First-principles data

[DFT-PBEsol] Pd-Cu-In compound PdCu₄In (No. 216): density of states within about 0.2 eV of the Fermi level = 0.329 states/eV per atom, shear modulus (Hill average) = 46.85 GPa, Young's modulus (Hill average) = 127.4 GPa, elastic constant C11 = 199.3 GPa, elastic constant C12 = 127.9 GPa, elastic constant C44 = 56.20 GPa
[optB86b-vdW] Rh-Au-Cu compound RhAuCu₄ (No. 216): density of states within about 0.2 eV of the Fermi level = 0.420 states/eV per atom
[r²SCAN+rVV10+SOC] palladium gallium phosphide Pd₅GaP (No. 123): density of states within about 0.2 eV of the Fermi level = 0.119 states/eV per atom
[r²SCAN+D3(BJ)+SOC] Ti-Zr compound Ti₄Zr (No. 87): density of states within about 0.2 eV of the Fermi level = 1.308 states/eV per atom
[DFT-r2SCAN] Ti-Nb-Ru-Ga compound TiNbRu₃Ga (No. 38), +3% strain along the [001] axis, no transverse cell relaxation: density of states within about 0.2 eV of the Fermi level = 0.168 states/eV per atom, energy relative to the unstrained cell = 14.57 meV/atom, uniaxial stress, positive in tension = 10.34 GPa
[BEEF-vdW] Ca-Li-Y-In compound CaLiYIn (No. 216), keeping the CaLiScIn lattice: density of states within about 0.2 eV of the Fermi level = 0.634 states/eV per atom, mean Fermi velocity = 3.659 10⁵ m/s
[DFT (LDA)] Hf-Pd-Zn compound HfPdZn₂ (No. 216): density of states within about 0.2 eV of the Fermi level = 0.386 states/eV per atom, mean Fermi velocity = 4.795 10⁵ m/s, shear modulus (Hill average) = 27.09 GPa, Young's modulus (Hill average) = 76.85 GPa, elastic constant C11 = 166.2 GPa, elastic constant C12 = 152.4 GPa
[DFT (LDA)] Cr-Co compound Cr₂Co (No. 227) (remark: doubtful: the average over energy may be far from the value at the Fermi level itself, and can even change the other way): density of states within about 0.2 eV of the Fermi level = 1.057 states/eV per atom